First-principles data

AgSnBi [P-43m, cubic] | r2SCAN | ΔHf: 0.15 eV atom⁻¹